Simulation summary

crystal	system	theory	remark	result
6-layer WS$_{2}$ with AbA BcB CaC AbA BcB CaC stacking	stacking sequence read from the bottom up, capital letters denote anions	r2SCAN+rVV10	not checked against measurements	VBM weight on layer 6 from the bottom 14 %; K-valley conduction band edge E$_{c}$ relative to the vacuum level on the upper side -4.262 eV; layer-projected weight of the conduction band minimum (CBM) on layer 1 from the bottom 100 %; layer-projected weight of the conduction band minimum (CBM) on layer 2 from the bottom 0.00 %; layer-projected weight of the conduction band minimum (CBM) on layer 3 from the bottom 0.00 %; layer-projected weight of the conduction band minimum (CBM) on layer 4 from the bottom 0.00 %
6-layer stack of BN in Ab Bc Ab Bc Ab Bc stacking	stacking sequence read from the bottom up, capital letters denote anions	HSE06 on r2SCAN+rVV10 geometries	not checked against measurements	VBM weight on layer 6 from the bottom 0.00 %; M-point conduction-band minimum (CBM) measured from the upper-surface vacuum level -0.863 eV; layer-projected weight of the conduction band minimum (CBM) on layer 1 from the bottom 2 %; layer-projected weight of the conduction band minimum (CBM) on layer 2 from the bottom 20 %; layer-projected weight of the conduction band minimum (CBM) on layer 3 from the bottom 24 %; layer-projected weight of the conduction band minimum (CBM) on layer 4 from the bottom 37 %
8-layer stack of H-MoTe2 in AbA BcB CaC AbA BcB CaC AbA BcB stacking	stacking sequence read from the bottom up, capital letters denote anions	r2SCAN+rVV10	not checked against measurements	VBM weight on layer 6 from the bottom 22 %; VBM weight on layer 7 from the bottom 52 %; VBM weight on layer 8 from the bottom 22 %; conduction-band minimum (CBM) located 0.60 of the way from Γ to K, measured from the upper-surface vacuum level -4.270 eV; layer-projected weight of the conduction band minimum (CBM) on layer 1 from the bottom 28 %; layer-projected weight of the conduction band minimum (CBM) on layer 2 from the bottom 40 %
a 6-layer stack of MoS2 in AbA BcB CaC AbA BcB CaC stacking	sites lettered from the bottom, anions in capitals	rev-vdW-DF2 with spin-orbit coupling	not checked against measurements	VBM weight on layer 6 from the bottom 18 %; conduction-band minimum (CBM) located 0.56 of the way from Γ to K, measured from the upper-surface vacuum level -4.818 eV; layer-projected weight of the conduction band minimum (CBM) on layer 1 from the bottom 30 %; layer-projected weight of the conduction band minimum (CBM) on layer 2 from the bottom 40 %; layer-projected weight of the conduction band minimum (CBM) on layer 3 from the bottom 22 %; layer-projected weight of the conduction band minimum (CBM) on layer 4 from the bottom 7 %
a 6-layer stack of MoSe2 in AbA BcB AbA BcB AbA BcB stacking	sites lettered from the bottom, anions in capitals	HSE06 on r2SCAN+rVV10 geometries	not checked against measurements	VBM weight on layer 6 from the bottom 3 %; conduction-band minimum (CBM) located 0.56 of the way from Γ to K, measured from the upper-surface vacuum level -3.949 eV; layer-projected weight of the conduction band minimum (CBM) on layer 1 from the bottom 6 %; layer-projected weight of the conduction band minimum (CBM) on layer 2 from the bottom 15 %; layer-projected weight of the conduction band minimum (CBM) on layer 3 from the bottom 30 %; layer-projected weight of the conduction band minimum (CBM) on layer 4 from the bottom 25 %